NiPt₅Fe₄ (P4/mmm, tetragonal) (under 1.5 GPa) was studied in DFT-PBEsol, where its magnetic moment equals 1.36 μB per atom.
Within DFT (r2SCAN), MgV2P2O10 (C2/m) is found to have a magnetic moment of 0.13 μB per atom.
Within rev-vdW-DF2, VPt2S6 (P-3m1) (at 8 GPa) is found to have a magnetic moment of 0.14 μB per atom.
Within DFT-PBEsol, V₂Se₃ (P3̄1c, trigonal) (remark: doubtful: it relaxed to a cell whose proportions differ from the given one's by over 8%) is found to have a magnetic moment of 0.20 μB per atom.
Within LAK, tetrataenite (FeNi) (remark: not the ground state; doubtful: it relaxed to a cell whose proportions differ from the given one's by over 8%) is found to have a magnetic moment of 0.00 μB per atom. Experimentally, Fe0.5Ni0.5 (alloy, Fm-3m) has a saturation moment per atom of 1.56 μB (single crystal, 300 K, disordered, volume magnetization).
Within rev-vdW-DF2, α-TiCl₃ (keeping the CrCl₃ lattice) is found to have a magnetic moment of 0.25 μB per atom.
Within HISS, VCrPt6 (P-6m2) is found to have a magnetic moment of 0.53 μB per atom.
Within DFT-PBEsol, ordered SrMn₂Sn₀.₅Si₁.₅ (Amm2, orthorhombic) is found to have a magnetic moment of 0.77 μB per atom.
Au2Co2TeO6 (C2/m) (+3% biaxial strain in the (010) plane) was studied in optB86b-vdW+SOC, where its magnetic moment equals 0.54 μB per atom.
Within DFT (r2SCAN), Fe₃Cr₅Mn₃Si₅ (R3m, rhombohedral) (+3% biaxial strain parallel to (0001), zero out-of-plane strain) (remark: doubtful) is found to have a magnetic moment of 1.43 μB per atom.
Within PBEsol+SOC, 2H delafossite CrCuO₂ is found to have a magnetic moment of 0.75 μB per atom.
Within DFT-PBEsol, Fe5Co6In (Immm) (-0.8% biaxial strain in the (001) plane) is found to have a magnetic moment of 1.93 μB per atom.
Ru₄VGe₃ (I4/mmm, tetragonal) was studied in DFT-PBEsol, where its magnetic moment equals 0.10 μB per atom.
Within AM05, V₂CrBaO₈ (P3̄m1, trigonal) (keeping the BaMoV₂O₈ lattice) is found to have a magnetic moment of 0.17 μB per atom.
Within DFT (LDA), H2Mn2O3 (P-3m1) (remark: not the ground state) is found to have a magnetic moment of 1.39 μB per atom.
Cu₃MnTi₄ (P4/mmm, tetragonal) was studied in DFT (LDA), where its magnetic moment equals 0.00 μB per atom.
FePt4Pd3 (I4/mmm) was studied in r2SCAN-L, where its magnetic moment equals 0.72 μB per atom.
Mn₂Ge (P6₃/mmc, hexagonal) (under uniaxial strain of -3% in the [0001] direction, other dimensions fixed) was studied in mBEEF, where its magnetic moment equals 2.09 μB per atom.
Cu₃Ni₄ (I4/mmm, tetragonal) (biaxial ε∥ = -0.75%, (001) plane) was studied in DFT-PBEsol, where its magnetic moment equals 0.25 μB per atom.
FeMn₇ (I4/mmm, tetragonal) was studied in DFT-PBEsol, where its magnetic moment equals 0.04 μB per atom.
Within DFT-PBEsol, Cr₅CsSe₈ (C2/m, monoclinic) (under 1.5 GPa) (remark: doubtful: the k-mesh, or the interpolation on it, may be too coarse) is found to have a magnetic moment of 1.07 μB per atom.
Within DFT-PBEsol, Sn₂Au₃Co₃ (Pm, monoclinic) (+1% [010] uniaxial strain) is found to have a magnetic moment of 0.00 μB per atom.
Within WC, LaNiO3 (P4/mbm) is found to have a magnetic moment of 0.08 μB per atom.
Pd₆CrY (P4/mmm, tetragonal) was studied in HSE12s (remark: not the ground state), where its magnetic moment equals 0.48 μB per atom.